DFT results

In1 Na1 Se1 Te1 [I2₁2₁2₁]; r2SCAN; effective mass of electrons 0.23 m_e
Sc4AsS4 [I4/m]; HSE06; volume 20.1 A^3/atom
Au3 Mo1 [R-3m]; RPA@r²SCAN; formation energy per atom 0.18 eV per atom
1T-platinum ditelluride, +2.25% shear strain between [1-100] and [11-20]; PET-MAD-S 1.6 (machine-learned potential); strain energy 1.548 meV atom⁻¹; shearing stress (τ) 0.846 GPa
Hf1 Si1 Ti1 [P4/nmm], +2.4% uniaxial strain along [110]; MACE-MPA-0 (machine-learned potential); lowest q = 0 optical phonon frequency ν_opt (minus sign if imaginary) 89.30 cm⁻¹
Na2N3Br [P4/mbm]; PET-OMat-S (machine-learned potential); C11 44.44 GPa; C12 52.72 GPa; C13 -18.28 GPa; C33 93.58 GPa; C44 -1.27 GPa
CoRu3Ni4 [P4/mmm]; PBEsol+SOC; density of electronic states g(E) within roughly 0.2 eV on either side of the Fermi level 1.487 states/eV per atom; maximum site-projected spin moment 1.734 μB; magnitude of the largest atomic orbital magnetic moment 0.103 μB
Hg1 Rb1 S2 Tl1 [P2/c]; PET-OMAD-S (machine-learned potential); formation energy per atom -0.53 eV per atom
Hf1 O6 Pb1 Sc2 [R3]; DD-r²SCANH+SOC; calculated bandgap 4.66 eV
Lu1 Mg1 N1 O1 [P4/mmm], +3% biaxial strain in the (110) plane; PET-OMAD-S (machine-learned potential); volume 12.1 A^3/atom
As1 In6 N1 P4 [R3], +2% biaxial strain in the (0001) plane, other dimensions held; r2SCAN; lowest q = 0 optical phonon frequency ν_opt (minus sign if imaginary) 56.60 cm⁻¹
AgCuIn2SeSTe2 [P1]; optPBE-vdW; formation energy per atom -0.35 eV per atom
N3 W1 Y1 [R3c], at 2.5 GPa; r2SCAN; lowest q = 0 optical phonon frequency ν_opt (minus sign if imaginary) 125.0 cm⁻¹; ε∞ (isotropic average) 11.08; static refractive index n(0) averaged over directions 3.328
Mg2 Sc1 Y3 [P4/mmm]; PET-OMAD-S (machine-learned potential) (remark: without LO-TO splitting); ω_max(Γ) 218 cm⁻¹
Al1 Ga2 Ti1 [I-4m2]; PBEsol; lowest q = 0 optical phonon frequency ν_opt (minus sign if imaginary) 124.8 cm⁻¹; phonon resistivity ρph perpendicular to c at T = 300 K 10.48 μΩ·cm; c-axis ρe-ph at 300 K 12.17 μΩ·cm; electron-phonon coupling strength λ 0.194; electron mean free path λ (300 K) 13.60 nm
As3 Cd1 Mg1 P1 Pb1 Si1 [P1]; SevenNet-0 (machine-learned potential); arithmetic mean of the Voigt and Reuss shear moduli 10.34 GPa; isotropic Young's modulus in the Voigt–Reuss–Hill (VRH) scheme 28.85 GPa; maximum phonon frequency at Γ (simulation cell) 417.9 cm⁻¹; mixing energy relative to Mg₂PbSiPAs₃ and Cd₂PbSiPAs₃ in the P1 structure -1.114 meV atom⁻¹; VRH Poisson's ratio 0.396; speed of sound (longitudinal, polycrystalline) 3.525 km s⁻¹
CaCu2Sn2 [C2/m], on the lattice of SrCu2Sn2; PET-MAD-S 1.6 (machine-learned potential) (remark: without LO-TO splitting); ω_max(Γ) 203 cm⁻¹
Cu8 Ni1 Pt1 [P4/m]; EAM (force field) (remark: without LO-TO splitting); ω_max(Γ) 287 cm⁻¹
Pd5 Sn7 [I4mm]; PBEsol; density of electronic states g(E) within roughly 0.4 eV on either side of the Fermi level 0.387 states/eV per atom
S3 Se3 Sn2 Ti1 [P3m1]; optB88-vdW; formation energy per atom -0.68 eV per atom
Be1 Hg2 Se5 Zn2 [I-4m2], -1.2% uniaxial strain along [100]; N12-SX; calculated Eg (direct) 1.344 eV
Ca3Sn2PbTe6 [C2/m], +0.5% biaxial strain in the (001) plane; HSE06; calculated bandgap 0.76 eV
Ge3 Si5 [R3m], -0.8% uniaxial strain along [0001]; PBEsol; lowest q = 0 optical phonon frequency ν_opt (minus sign if imaginary) 57.81 cm⁻¹
Cd1 K2 S4 Sn1 [C2]; r2SCAN; effective mass of electrons 0.38 m_e